DFT results

uncovered (110) face of molybdenum, surface Mo atom (bonded to 10 Mo, and to C and In of the adsorbate; level with the adsorbate-free surface's top heavy atom) beside the adsorbed product of the step InMe3 → InMe2* + Me*, coverage 0.89 per nm² by r2SCAN+rVV10 (remark: the product may have lower forms) => shortest bond length Mo-Mo 2.64 Å, longest bond length Mo-Mo 3.29 Å, bond length Mo-C (to the adsorbate) 2.45 Å, bond length Mo-In (to the adsorbate) 3.02 Å